According to revPBE, AlW (space group Imma, #74) has a N(E) within ~0.2 eV of E_F of 0.561 states/eV per atom.
At the DFT (PBE) level, AlFeY₂O₆ (space group Fm3̄m, #225) (20 GPa) shows a N(E) within ~0.2 eV of E_F of 0.348 states/eV per atom, a spin polarization around the Fermi energy of -99.98 % and a maximum local spin moment of 0.791 μ_B.
At the DFT (LDA) level, Mo₃NbTaTi (space group Cmm2, #35) (shear strain of +2.25% between the [001] and [010] directions) shows a N(E) within ~0.2 eV of E_F of 0.893 states/eV per atom, a ΔE vs. the undeformed cell of 2.533 meV per atom and a shear component of the stress tensor of 2.289 GPa.
According to DFT (PBEsol), ordered Sn₀.₃Ge₀.₆Si₀.₁ (space group R3m, #160) has a N(E) within ~0.2 eV of E_F of 0.052 states/eV per atom.
According to WC, Ga₂Zn₂Sr (space group P4/nmm, #129) has a N(E) within ~0.2 eV of E_F of 0.357 states/eV per atom.
According to DFT (PBEsol), WTa₃N₄ (space group Imm2, #44) ((010)-plane biaxial strain: -2%) has a N(E) within ~0.2 eV of E_F of 0.283 states/eV per atom, a ΔE vs. the undeformed cell of 21.66 meV per atom and an average in-plane stress (tensile positive) of -16.98 GPa.
According to DFT (LDA), ordered W₀.₅Mo₀.₅PI (space group P6̄m2, #187) has a N(E) within ~0.2 eV of E_F of 0.582 states/eV per atom.
According to DFT (LDA), ordered Co₂Ge₀.₅Si₀.₅ (space group P6̄m2, #187) has a N(E) within ~0.2 eV of E_F of 1.071 states/eV per atom.
At the r²SCAN+D3(BJ) level, CuCdS2 (space group P-4m2) shows a N(E) within ~0.2 eV of E_F of 0.800 states/eV per atom and a Fermi-surface average of v_F of 2.915 10⁵ m/s.
According to DFT (LDA), AlCuRbN₂ (space group P4̄m2, #115) ((001)-plane biaxial strain: +1%) has a N(E) within ~0.2 eV of E_F of 0.375 states/eV per atom, a spin polarization around the Fermi energy of 35.56 % and a maximum local spin moment of 0.308 μ_B.
According to DFT (PBE), Mo₃NbTi₂ (space group Cmmm, #65) has a N(E) within ~0.2 eV of E_F of 1.069 states/eV per atom.
At the WC level, BiAuSe₂ (space group P3m1, #156) shows a N(E) within ~0.2 eV of E_F of 0.261 states/eV per atom and a Fermi-surface average of v_F of 4.528 10⁵ m/s.